r2SCAN gives Cr1 Pt1 Ta6 (I4/mmm) a per-atom electron population of the occupied Ta(5d) states of 4.0, an occupied Ta 5d band centre relative to EF of -2.21 eV, a per-atom electron population of the occupied Cr(3d) states of 5.3, an occupied Cr 3d band centre relative to EF of -1.38 eV, a per-atom electron population of the occupied Pt(5d) states of 8.7 and an occupied Pt 5d band centre relative to EF of -4.85 eV. r2SCAN gives Ge1 Nb1 Y1 (P4/nmm) a per-atom electron population of the occupied Ge(4p) states of 3.1 and an occupied Ge 4p band centre relative to EF of -2.54 eV. r2SCAN+rVV10 gives C₄H₁₆ClI₅N₈S₄ (P2₁/c) a per-atom electron population of the occupied C(2p) states of 1.9, a centre of gravity of the occupied C 2p states with respect to the top of the valence band of -7.15 eV, a per-atom electron population of the occupied H(1s) states of 0.5, a centre of gravity of the occupied H 1s states with respect to the top of the valence band of -8.82 eV, a per-atom electron population of the occupied N(2p) states of 4.0 and a centre of gravity of the occupied N 2p states with respect to the top of the valence band of -6.75 eV. r2SCAN+U predicts that manganese(III) carbonate (Mn₂(CO₃)₃) (P1) has a per-atom electron population of the occupied Mn(3d) states of 4.9, a centre of gravity of the occupied Mn 3d states with respect to the top of the valence band of -4.01 eV, a per-atom electron population of the occupied C(2p) states of 1.4, a centre of gravity of the occupied C 2p states with respect to the top of the valence band of -6.92 eV, a per-atom electron population of the occupied O(2p) states of 4.8 and a centre of gravity of the occupied O 2p states with respect to the top of the valence band of -4.27 eV. r2SCAN+rVV10 gives C₁₀H₂₀N₆NiO₈S₂ (P1̄) a per-atom electron population of the occupied Ni(3d) states of 8.7, a centre of gravity of the occupied Ni 3d states with respect to the top of the valence band of -1.22 eV, a per-atom electron population of the occupied C(2p) states of 2.2, a centre of gravity of the occupied C 2p states with respect to the top of the valence band of -6.10 eV, a per-atom electron population of the occupied O(2p) states of 4.7 and a centre of gravity of the occupied O 2p states with respect to the top of the valence band of -4.47 eV. r2SCAN predicts that KNaNbOF5 (P4/nmm) has a per-atom electron population of the occupied F(2p) states of 5.6 and a centre of gravity of the occupied F 2p states with respect to the top of the valence band of -2.14 eV. r2SCAN+rVV10 predicts that calcium arsenide (Ca₃As₂) (R3̄c) has a per-atom electron population of the occupied As(4s) states of 1.8, a centre of gravity of the occupied As 4s states with respect to the top of the valence band of -9.05 eV, a per-atom electron population of the occupied As(4p) states of 5.0 and a centre of gravity of the occupied As 4p states with respect to the top of the valence band of -0.91 eV. r2SCAN+rVV10 gives Rb2AuVS4 (Fddd) a per-atom electron population of the occupied S(3p) states of 4.7 and a centre of gravity of the occupied S 3p states with respect to the top of the valence band of -2.83 eV. r2SCAN+rVV10 gives H4 Mg3 O5 (P3̄m1) a per-atom electron population of the occupied O(2p) states of 5.3, a centre of gravity of the occupied O 2p states with respect to the top of the valence band of -2.47 eV, a per-atom electron population of the occupied H(1s) states of 0.3 and a centre of gravity of the occupied H 1s states with respect to the top of the valence band of -5.86 eV. r2SCAN predicts that RhPdGe (Pnma) has a per-atom electron population of the occupied Rh(4d) states of 8.4, an occupied Rh 4d band centre relative to EF of -2.62 eV, a per-atom electron population of the occupied Pd(4d) states of 9.3, an occupied Pd 4d band centre relative to EF of -3.08 eV, a per-atom electron population of the occupied Ge(4s) states of 1.4 and an occupied Ge 4s band centre relative to EF of -9.60 eV. r2SCAN gives Sc2MgS (R-3m) a per-atom electron population of the occupied Sc(3d) states of 2.1, an occupied Sc 3d band centre relative to EF of -1.94 eV, a per-atom electron population of the occupied S(3p) states of 4.7 and an occupied S 3p band centre relative to EF of -5.45 eV. r2SCAN+rVV10 gives Ir1 Pd5 Te12 (C2/m) a per-atom electron population of the occupied Pd(4d) states of 9.1, an occupied Pd 4d band centre relative to EF of -3.96 eV, a per-atom electron population of the occupied Ir(5d) states of 8.1, an occupied Ir 5d band centre relative to EF of -2.93 eV, a per-atom electron population of the occupied Te(5s) states of 1.9 and an occupied Te 5s band centre relative to EF of -11.63 eV. r2SCAN gives Mn3GeN (Pm-3m) a per-atom electron population of the occupied Mn(3d) states of 5.5, an occupied Mn 3d band centre relative to EF of -3.22 eV, a per-atom electron population of the occupied Ge(4s) states of 1.6, an occupied Ge 4s band centre relative to EF of -9.25 eV, a per-atom electron population of the occupied Ge(4p) states of 3.5 and an occupied Ge 4p band centre relative to EF of -3.59 eV. r2SCAN gives Ir12 Si7 Zr2 (P3̄) a per-atom electron population of the occupied Zr(4d) states of 2.9, an occupied Zr 4d band centre relative to EF of -3.19 eV, a per-atom electron population of the occupied Ir(5d) states of 8.1, an occupied Ir 5d band centre relative to EF of -3.83 eV, a per-atom electron population of the occupied Si(3p) states of 2.8 and an occupied Si 3p band centre relative to EF of -5.32 eV. r2SCAN+U predicts that Ca1 Fe1 O7 P2 (P2₁/c) has a per-atom electron population of the occupied Fe(3d) states of 6.1, a centre of gravity of the occupied Fe 3d states with respect to the top of the valence band of -3.33 eV, a per-atom electron population of the occupied P(3p) states of 0.9, a centre of gravity of the occupied P 3p states with respect to the top of the valence band of -6.75 eV, a per-atom electron population of the occupied O(2p) states of 4.9 and a centre of gravity of the occupied O 2p states with respect to the top of the valence band of -4.62 eV. r2SCAN predicts that Ga1 Ge2 Pd1 Sr1 (I4̄m2) has a per-atom electron population of the occupied Ge(4s) states of 1.4, an occupied Ge 4s band centre relative to EF of -9.06 eV, a per-atom electron population of the occupied Ge(4p) states of 3.1 and an occupied Ge 4p band centre relative to EF of -3.38 eV. r2SCAN gives In5 Ir1 La1 Pt1 (Imm2) a per-atom electron population of the occupied La(5d) states of 1.9, an occupied La 5d band centre relative to EF of -2.36 eV, a per-atom electron population of the occupied La(4f) states of 0.2, an occupied La 4f band centre relative to EF of -1.43 eV, a per-atom electron population of the occupied Ir(5d) states of 8.2 and an occupied Ir 5d band centre relative to EF of -2.45 eV. r2SCAN predicts that As1 K1 Rh2 Sb1 (I4mm) has a per-atom electron population of the occupied K(3p) states of 6.0, an occupied K 3p band centre relative to EF of -15.44 eV, a per-atom electron population of the occupied Rh(4d) states of 8.3, an occupied Rh 4d band centre relative to EF of -3.28 eV, a per-atom electron population of the occupied Sb(5s) states of 1.7 and an occupied Sb 5s band centre relative to EF of -10.14 eV. r2SCAN predicts that Y2Sc5Ni2 (Cmce) has a per-atom electron population of the occupied Y(4d) states of 2.2, an occupied Y 4d band centre relative to EF of -0.87 eV, a per-atom electron population of the occupied Sc(3d) states of 1.8, an occupied Sc 3d band centre relative to EF of -1.34 eV, a per-atom electron population of the occupied Ni(3d) states of 8.9 and an occupied Ni 3d band centre relative to EF of -2.26 eV. r2SCAN+rVV10 predicts that Cs1 I14 Mn1 Zr6 (Cmce) has a per-atom electron population of the occupied I(5p) states of 5.3 and a centre of gravity of the occupied I 5p states with respect to the top of the valence band of -2.99 eV. r2SCAN+U predicts that Fe1 Mg30 Ni1 O32 (P4/mmm) has a per-atom electron population of the occupied Ni(3d) states of 8.2, a centre of gravity of the occupied Ni 3d states with respect to the top of the valence band of -3.98 eV, a per-atom electron population of the occupied Fe(3d) states of 6.2, a centre of gravity of the occupied Fe 3d states with respect to the top of the valence band of -3.36 eV, a per-atom electron population of the occupied O(2p) states of 5.5 and a centre of gravity of the occupied O 2p states with respect to the top of the valence band of -3.81 eV. r2SCAN predicts that Ga2 In9 Sr3 (Immm) has a per-atom electron population of the occupied In(5s) states of 1.2, an occupied In 5s band centre relative to EF of -5.57 eV, a per-atom electron population of the occupied In(5p) states of 2.2, an occupied In 5p band centre relative to EF of -2.91 eV, a per-atom electron population of the occupied Ga(4s) states of 1.4 and an occupied Ga 4s band centre relative to EF of -5.41 eV. r2SCAN gives tantala (Ta₂O₅) (Cm) a per-atom electron population of the occupied Ta(5d) states of 2.3, a centre of gravity of the occupied Ta 5d states with respect to the top of the valence band of -3.83 eV, a per-atom electron population of the occupied O(2p) states of 4.9 and a centre of gravity of the occupied O 2p states with respect to the top of the valence band of -2.53 eV. r2SCAN gives Mn1 Ti2 V3 (R3̄m) a per-atom electron population of the occupied Ti(3d) states of 2.9, an occupied Ti 3d band centre relative to EF of -1.03 eV, a per-atom electron population of the occupied V(3d) states of 4.0, an occupied V 3d band centre relative to EF of -1.34 eV, a per-atom electron population of the occupied Mn(3d) states of 6.0 and an occupied Mn 3d band centre relative to EF of -1.56 eV. r2SCAN+U predicts that Ca2 Fe1 O6 Sb1 (P2₁/c) has a per-atom electron population of the occupied Fe(3d) states of 5.6, a centre of gravity of the occupied Fe 3d states with respect to the top of the valence band of -5.65 eV, a per-atom electron population of the occupied Sb(5s) states of 0.6, a centre of gravity of the occupied Sb 5s states with respect to the top of the valence band of -8.10 eV, a per-atom electron population of the occupied Sb(5p) states of 1.1 and a centre of gravity of the occupied Sb 5p states with respect to the top of the valence band of -4.66 eV. r2SCAN gives YbGa2 (P6/mmm) a per-atom electron population of the occupied Ga(4p) states of 2.1 and an occupied Ga 4p band centre relative to EF of -2.95 eV. r2SCAN predicts that Fe1 Ir1 Ni1 Ta1 (Pmmm) has a per-atom electron population of the occupied Ta(5d) states of 4.0, an occupied Ta 5d band centre relative to EF of -3.63 eV, a per-atom electron population of the occupied Fe(3d) states of 6.7, an occupied Fe 3d band centre relative to EF of -2.73 eV, a per-atom electron population of the occupied Ni(3d) states of 8.8 and an occupied Ni 3d band centre relative to EF of -2.34 eV. r2SCAN predicts that Cd1 F5 In1 (C2/c) has a per-atom electron population of the occupied F(2p) states of 5.7 and a centre of gravity of the occupied F 2p states with respect to the top of the valence band of -1.67 eV. r2SCAN gives B2 Ru5 Ti1 Zr2 (P4/mbm) a per-atom electron population of the occupied B(2p) states of 2.4 and an occupied B 2p band centre relative to EF of -3.97 eV. r2SCAN predicts that Ge3 Ru2 Y1 (Cmcm) has a per-atom electron population of the occupied Ge(4p) states of 2.6 and an occupied Ge 4p band centre relative to EF of -3.27 eV. r2SCAN predicts that Ag2 Ba1 La1 (P4/mmm) has a per-atom electron population of the occupied Ba(5p) states of 6.0, an occupied Ba 5p band centre relative to EF of -14.39 eV, a per-atom electron population of the occupied La(5d) states of 2.5, an occupied La 5d band centre relative to EF of -1.76 eV, a per-atom electron population of the occupied La(4f) states of 0.1 and an occupied La 4f band centre relative to EF of -1.76 eV. r2SCAN+rVV10 gives Cl6 Fr2 Rb1 Sc1 (Fm3̄m) a per-atom electron population of the occupied Rb(4p) states of 6.0, a centre of gravity of the occupied Rb 4p states with respect to the top of the valence band of -8.20 eV, a per-atom electron population of the occupied Sc(3d) states of 1.5, a per-atom electron population of the occupied Cl(3p) states of 5.6 and a centre of gravity of the occupied Cl 3p states with respect to the top of the valence band of -0.98 eV.